Computed values

Q: What does r2SCAN+rVV10 with HSE06 band edges give for I41/a SrAu2O4(100) on P63mc GaN(10-10)?
A: The valence offset (film less substrate) is -0.25 eV and the conduction offset (film less substrate) is -0.32 eV.

Q: What does r2SCAN+rVV10 with HSE06 band edges give for the Cu3VS4 (110)/WS2 (0001) heterojunction?
A: The valence offset (film less substrate) is 0.63 eV and the conduction offset (film less substrate) is 1.13 eV.

Task: estimate the r2SCAN+rVV10 with HSE06 band edges result for the TaSi2 (10-10)/YVO4 (100) contact (remark: this method failed a lab check: a barrier's change between two metals on one substrate).
Answer: electron barrier 0.36 eV and hole barrier 4.10 eV

Task: estimate the r²SCAN result for the interface between Al and ZnO (10-10).
Answer: interface energy -4.56 J/m²

Q: What does r2SCAN+rVV10 give for Pnma Ba3GeO(010) on I-42m Cu2WS4(001)?
A: The work of separation is 0.78 J/m², the shortest distance across is 3.09 Å and the interface dipole is -2.47 eV.

Task: estimate the r2SCAN+rVV10 with HSE06 band edges result for the AuZn (110)/Zn2SnO4 (100) [spinel (110)] contact (remark: this method failed a lab check: a barrier's change between two metals on one substrate).
Answer: electron barrier 0.05 eV and hole barrier 2.77 eV

Q: What does r²SCAN give for largely disordered Ba3Ru on amorphous Al2O3 with 4.5 O/nm² between them (remark: a learned potential made the glass)?
A: The work function of the parted electrode is 2.467 eV.

Task: estimate the r2SCAN+rVV10 result for MnGa (001) on a TaRuSb (100) substrate (remark: this method failed a lab check: work of separation).
Answer: work of separation 3.26 J/m²

Q: What does r2SCAN+rVV10 give for BeTe (110) on a CuGaSe2 (110) substrate, fit 3?
A: The work of separation is 0.10 J/m², the shortest distance across is 2.23 Å and the interface dipole is -0.20 eV.

Q: What does r2SCAN+rVV10 give for AlGaAs2 (112) [zincblende (110)] on a HoNiSb (110) substrate?
A: The work of separation is 1.39 J/m², the shortest distance across is 2.37 Å and the interface dipole is 0.94 eV.

Q: What does r2SCAN+rVV10 give for Pd (001) bonded to La-terminated La2SiO5 (010) (X1 oxyorthosilicate type) (remark: this method failed a lab check: a work of adhesion's change between two substrates)?
A: The work of separation is 1.15 J/m², the work of adhesion (at most twice the metal's surface energy) is 1.15 J/m² and the contact angle is 117 degrees.

Task: estimate the r²SCAN result for a crystalline Zr3HfN4/HfSiO4 gate stack, with 7 O/nm² at the interface (remark: a learned potential made the glass; this method failed its lab check).
Answer: effective work function 4.585 eV